GaAs, Cr<sub>Ga</sub> center by HSE06 hybrid DFT (remark: this method missed its lab check on levels) → ZPL of the conduction-band-to-defect transition (initial charge state 0) 0.72 eV, lattice relaxation energy for electron capture by the 0 charge state 0.16 eV, average phonon energy for electron capture in charge state 0 23 meV, lower bound on the HR factor for electron capture at charge 0 6.9, classical barrier height E<sub>b</sub> for radiationless electron capture at defect charge 0 0.48 eV, emission peak energy for radiative electron capture in charge state 0 0.56 eV
a-Al<sub>2</sub>O<sub>3</sub> (7.2 OH/nm²), reaction [C5H7O2]* + Ru(EtCp)2 → EtCp* + [C5H7O2]Ru(EtCp)* (Ru(EtCp)2 = bis(ethylcyclopentadienyl)ruthenium) at a full inhibitor layer of acetylacetone (enol) (bound by Hacac + OH* → C5H7O2* + H2O; 3.6 per nm²), in-plane cell area 1.11 nm², pressure of the gas 10 Pa by transition-state theory on r2SCAN+rVV10 (remark: not checked against measurements; a surface atom is drawn up, over an unknown barrier; crowded by its periodic images; from a constrained structure, not a true saddle; one patch of a glass that a learned potential made; the final products' energy is unknown; the slab has a lower form; with estimated vibrations) → log10 of the net rate per site in s⁻¹ at 150 °C, for this reaction in the absence of competing ones -46.2, log10 of the net rate per site in s⁻¹ at 250 °C, for this reaction in the absence of competing ones -37.8, log10 of the net rate per site in s⁻¹ at 350 °C, for this reaction in the absence of competing ones -32.1
elementary step *RhCl3 + *SiCl3 → *RhCl2 + *SiCl4 on the Si-terminated RhSi(011) surface (MnP structure, b < a < c) by optB88-vdW//rev-vdW-DF2 (remark: the same calculation in rev-vdW-DF2 missed its lab check; further bonds break past the saddle) → reaction barrier referenced to the separately adsorbed reactants 1.06 eV
amorphous mixed oxide of indium, gallium and zinc in the atomic proportions 2:1:1, In atom (bonded to 6 O; 3.94 Å from the defect) at interstitial H (charge -1; as H on metal; nearest metals Ga at 1.6 Å, In at 2.1 Å, Ga at 2.9 Å, Ga at 3.3 Å and Ga at 3.7 Å) by r2SCAN meta-GGA (remark: such values missed their lab check, which had only other elements; a learned potential made the glass; usually not the lowest form at this charge; includes a lasting rearrangement of the glass) → ¹¹⁵In quadrupolar coupling constant C_Q -295 MHz, electric field gradient asymmetry parameter 0.28
surface reaction C<sub>2</sub>H<sub>5</sub>_ads → CH<sub>3</sub>CH_ads + H_ads on NiSi(111), Ni/Si termination by rev-vdW-DF2 (remark: the barrier may be too low, as DFT didn't follow the whole path) → carbon-hydrogen distance in the activated complex (bond being broken) 1.87 Å, abs(ν<sub>imag</sub>) at the TS, rigid slab 587 cm^-1, Bader charge on the adsorbate in the transition state (net) -0.94 e, zero-point vibrational energy correction to the forward reaction barrier -0.16 eV
tetragonal (P42/nmc) HfO<sub>2</sub> co-doped with 12.5 at.% In and 12.5 at.% Nb (cation basis), fully relaxed, single Hf<sub>24</sub>In<sub>4</sub>Nb<sub>4</sub>O<sub>64</sub> SQS by DFT (PBEsol) (remark: not checked against measurements; the tetragonal cell is distorted, and is tetragonal only on average) → average ion-clamped dielectric constant ε<sub>∞</sub> 5.30
the reaction HCHO* → HCO* + H* on Mo(111) by rev-vdW-DF2 (remark: not checked against measurements) → ΔE<sub>r</sub> (each adsorbed species calculated separately) 0.05 eV
SiCl<sub>4</sub>/Ru(10-10), clean surface, coverage 1.09 per nm², reacted: split into SiCl2 (on Ru) and 2 × Cl (on Ru), 2 Si-Cl bonds opened by vdW-DF2 (remark: the same calculation in r2SCAN+rVV10 missed its lab check; other products may be lower) → energy of reactive adsorption from the gas phase, negative for exothermic adsorption -2.87 eV
clean (110) surface of molybdenum in comparison with amorphous SiO<sub>2</sub> bearing 4.1 OH per square nanometer, initial uptake of HfCl4 after the inhibitor acetic acid (100 Pa; a layer with a one-molecule gap in each cell wherever it stays), precursor pressure of 10 Pa by transition-state theory on r2SCAN+rVV10 (no better than guessing on published processes) (remark: this method missed its lab check on sticking probabilities; first steps on ideal surfaces, not a film's selectivity; one patch of a glass that a learned potential made; the slab has a lower form; this approach missed its lab check on selectivity; uptake on SiO2 may be too low) → log10 uptake rate on Mo(110) minus log10 uptake rate on SiO<sub>2</sub> at 150 °C 0.0
F at the Cu(111)/TiN(111) coincidence interface with N-terminated TiN, solute replacing the most open Cu atom, one per 0.66 nm², 4:3 surface-cell coincidence, 30° rotation, strain on TiN -2.4% and -2.4% by r2SCAN meta-GGA (remark: not checked against measurements; an idealized interface, with no sites tried inside the TiN) → E<sub>seg</sub> vs. substitutional solute in bulk Cu (E<sub>seg</sub> < 0: segregation favored) 0.14 eV
wurtzite AlN with 4.17% Sb on the cation sublattice, fully relaxed, single Al<sub>46</sub>Sb<sub>2</sub>N<sub>48</sub> SQS by r2SCAN+rVV10 → Al effective coordination number 4.0, mean bond length around Al 1.897 Å, Sb effective coordination number 3.1, mean bond length around Sb 2.094 Å, N effective coordination number 3.9, mean bond length around N 1.900 Å
Si2N2O (Cmc21), vacancy of N, charge -2, spin 1/2, about C1 symmetry, nucleus: O with 2 Si at 1.61 to 1.68 Å, 3.44 Å from the atom with the most spin by r2SCAN on HSE06 geometries (remark: in a test radical the isotropic part was over 25% off the all-electron value) → ¹⁷O isotropic hyperfine coupling constant -9.62 MHz, electron–nuclear dipolar coupling constant T for ¹⁷O (A∥ = A<sub>iso</sub> + 2T) -3.02 MHz
gaseous Mn(CO)4 by PBE0-D3(BJ) (remark: a ground state's spin is unsure) → Mn-C bond distance, center to ligand 1.845 Å, IAO partial charge of the central Mn atom 0.38 e, q<sub>Bader</sub>(Mn), central atom 0.91 e
InP (F-43m), under equibiaxial tensile strain in the (111) plane, relaxed along the normal by r2SCAN meta-GGA → strain along the plane normal under 24% biaxial strain -9.4 %, strain along the plane normal under 26% biaxial strain -9.9 %
a-Ta<sub>2</sub>O<sub>5</sub> (4.7 OH/nm²), reaction [C4H9S]* + HfCl4 → Cl* + [C4H9S]HfCl3* at a full inhibitor layer of butanethiol (bound by BuSH + OH* → C4H9S* + H2O; 3.1 per nm²), less one molecule per cell,, 1.27 nm² supercell by r2SCAN+rVV10 (remark: not checked against measurements; an unconfirmed saddle; one patch of a glass that a learned potential made; the slab has a lower form) → TS energy relative to separated reactants -0.99 eV, E<sub>TS</sub> − E<sub>IS</sub>, with the adsorbed state as initial state (IS) 0.82 eV
monoclinic ZrO2 (P21/c), Cl on O's site next to interstitial F, charge +2, on the O site with 3 Zr at 2.05 to 2.16 Å, atom: F with 3 Zr at 2.21 to 2.38 Å, 5 O at 2.42 to 2.66 Å and 1 Cl at 2.53 Å, part of the defect by PBEsol ΔSCF on r2SCAN geometries (remark: such values missed their lab check, which had only other elements) → F 1s BE shift referenced to the fluorine-on-oxygen defect with charge +1 -0.68 eV
wurtzite AlN with 8.33% Mg and 8.33% Ti on the cation sublattice, (0001)-oriented film at -1% biaxial strain, single Al<sub>40</sub>Mg<sub>4</sub>Ti<sub>4</sub>N<sub>48</sub> special quasirandom structure by DFT (PBEsol) (remark: the same calculation in r2SCAN+rVV10 missed its lab check) → kt2 (electromechanical coupling) 8.2 %
(001)-oriented SrRuO<sub>3</sub>/P4mm-BaTiO<sub>3</sub>/SrRuO<sub>3</sub> heterostructure with RuO<sub>2</sub>-terminated electrodes under short-circuit boundary conditions, thickness 21 cation planes, terminated by BaO, SrRuO<sub>3</sub> in the cubic perovskite structure strained to match the ferroelectric, abrupt junctions, single-domain state by RPBE on r2SCAN+rVV10 geometries (remark: the same calculation in HSE06 missed its lab check; sensitive to spin; a band edge is near the Fermi level in r2SCAN+rVV10, so carriers may spill into the film) → Schottky barrier for electrons Φ<sub>Bn</sub> (P away from the contact) 0.89 eV, Schottky barrier for electrons Φ<sub>Bn</sub> (P toward the contact) 0.11 eV, hole Schottky barrier height with polarization pointing away from the interface 1.00 eV, hole barrier Φ<sub>h</sub> at the interface with positive bound polarization charge 1.79 eV
a-HfO<sub>2</sub> (6.7 OH/nm²), reaction Hacac → acac* + H* (by O-H scission; Hacac = acetylacetone (enol)), in-plane cell area 1.19 nm², pressure of the gas 10 Pa by transition-state theory on ωB97M-V//r2SCAN+rVV10 (remark: r2SCAN+rVV10 missed its lab check on sticking probabilities; one patch of a glass that a learned potential made; the product can fall back, so it assumes a further step that takes 1 s; with estimated vibrations) → log10 of the net rate per site in s⁻¹ at 150 °C, for this reaction in the absence of competing ones -1.9, log10 of the net rate per site in s⁻¹ at 250 °C, for this reaction in the absence of competing ones -2.0, log10 of the net rate per site in s⁻¹ at 350 °C, for this reaction in the absence of competing ones -3.8, log10 of the net rate per site in s⁻¹ at 450 °C, for this reaction in the absence of competing ones -5.2
Mo_W in WSi<sub>2</sub>(112) (tetragonal, Si-terminated, site depth 3.1 Å) by r2SCAN+rVV10 on rescaled rev-vdW-DF2 geometries (remark: the same calculation in rev-vdW-DF2 missed its lab check on pure metals) → E<sub>sub</sub> (Mo replacing W, solid Mo and W as references) -0.54 eV, E<sub>seg</sub> (vs. equivalent site 5.1 Å deep, negative when this site is preferred) -0.01 eV
alpha-cristobalite SiO<sub>2</sub> (101) surface carrying 4.9 × 10¹⁴ single silanols/cm², band of the antisymmetric Zr-Cl stretch of Cl bonded to Zr (one mode per cell) at the reacting site after the step Hf-O-H* + ZrCl4 → Hf-O-ZrCl3* + HCl (earlier: HfCl4 binds at O-H and loses Cl as HCl, then H2O replaces the grafted group's Cl with OH, releasing HCl (three times)), cell area 1.6 nm² by r2SCAN+rVV10 (remark: such values missed their lab check in r2SCAN+rVV10; the product may have lower forms) → harmonic normal-mode frequency 410 cm^-1, ν̃_harm with H replaced by ²H 417 cm^-1
non-crystalline InGaZnO<sub>4</sub>, In atom (bonded to 4 O; 3.73 Å from the defect) at an O vacancy (charge 0; the missing O was bonded to 2 In and 1 Ga; nearest metals Ga at 1.7 Å, In at 1.9 Å, In at 2.7 Å, In at 3.5 Å and In at 3.6 Å) by r2SCAN meta-GGA (remark: such values missed their lab check, which had only other elements; a learned potential made the glass) → ¹¹⁵In quadrupolar coupling constant C_Q -170 MHz, electric field gradient asymmetry parameter 0.42
2H-MoSe2 (P63/mmc), interstitial Si by r2SCAN+rVV10 → Bader charge of the Si atom in charge state +2 1.12 e, Bader charge of the Si atom in charge state 0 1.66 e, Bader charge of the Si atom in charge state -2 1.00 e
adsorbed TiNCl3 on N/Ti-terminated TiN(100) by RPBE//rev-vdW-DF2 (remark: the same calculation in rev-vdW-DF2 missed its lab check) → formation energy referenced to solid Ti and gas-phase HCl, NH<sub>3</sub> and H<sub>2</sub> -4.92 eV
H interstitial near the interface of SiO<sub>2</sub> and Si<sub>0.75</sub>Ge<sub>0.25</sub>(110) strained to Si, 0.1 Å into the Si0.75Ge0.25 from interface 2, bonded to 1 O at charge +1, bonded to 1 Si at charge -1, Fermi level at the VBM of Si0.75Ge0.25, against H2 molecules by HISS (remark: one site in one model; not checked against measurements) → ΔH<sub>f</sub> (q = 0) 1.52 eV, ΔH<sub>f</sub> (q = -1) 1.99 eV
gaseous MnF2⁺, quintet, cation of: manganese difluoride by ωB97X-D3(BJ) → central atom–ligand distance d(Mn–F) 1.669 Å, F–Mn–F angle 109 degrees
HfZrO<sub>4</sub> (Pc), Pt<sub>Hf</sub> center, total magnetic moment 0 μB for q = -2 and 1 μB for q = -3, metastable configuration at q = -3 by DD-r2SCAN (remark: one charge is never the lowest (negative U); such barriers missed their lab check, and real ones can be far lower) → classical electron-capture energy barrier from the crossing of the configuration-coordinate curves, initial charge -2 0.01 eV, Marcus barrier for electron capture in charge state -2 0.01 eV
gas-phase dissociation B(CH2SiMe3)Cl2⁺ → BCl2⁺ + CH2SiMe3 by ωB97M-V//ωB97X-D3(BJ) (remark: not checked against measurements) → ΔE of dissociation at 0 K 2.45 eV
bare Ru(0001) versus methylated amorphous SiO<sub>2</sub> (a model of SiOCH), with 2.8 Si-CH<sub>3</sub> and 1.4 OH per nm², initial uptake of tricarbonyl(trimethylenemethane)ruthenium after the inhibitor benzotriazole (100 Pa; a full layer wherever it stays), precursor pressure of 10 Pa by transition-state theory on optB88-vdW//r2SCAN+rVV10 (no better than guessing on published processes) (remark: r2SCAN+rVV10 missed its lab check on sticking probabilities; first steps on ideal surfaces, not a film's selectivity; one patch of a glass that a learned potential made; the limits are for a further step that takes 1 s or no time; the slab may have a lower form; this approach missed its lab check on selectivity; uptake on Ru(0001) is rough; uptake on SiOCH may be too low) → lower bound on log10(r<sub>uptake</sub> on Ru(0001) / r<sub>uptake</sub> on SiOCH) at 250 °C 7.5, lower bound on log10(r<sub>uptake</sub> on Ru(0001) / r<sub>uptake</sub> on SiOCH) at 350 °C 7.0, upper estimate of log10 of the uptake rate on Ru(0001) relative to SiOCH at 250 °C 9.1, upper estimate of log10 of the uptake rate on Ru(0001) relative to SiOCH at 350 °C 10.5
amorphous GaZnO_x (Ga/Zn = 1/2), O atom (bonded to 2 Ga and 1 Zn at 1.82 to 1.95 Å), quenched structure 2, no defects by HSE06 on r2SCAN geometries (remark: such values missed their lab check; a learned potential made the glass) → ¹⁷O QCC (C_Q) 5.22 MHz
TiO<sub>2</sub>(101) (anatase, clean surface), ordered monolayer of the carboxylic acid C9H18O2 (R-COOH → RCOO* + H*, R = octyl, H* on a surface anion), molecular coverage 2.58 nm⁻², 1 per periodic cell by optB88-vdW on rev-vdW-DF2 geometries (remark: not checked against measurements) → monolayer formation energy per molecule from the uncoated substrate and the vapor (negative values favorable) -2.23 eV
gas-phase dissociation Mo(O)EtCl → MoOCl + C2H5 by PBE0-D3(BJ)//ωB97X-D3(BJ) (remark: not checked against measurements; a ground state's spin is unsure) → bond dissociation energy D_0 2.49 eV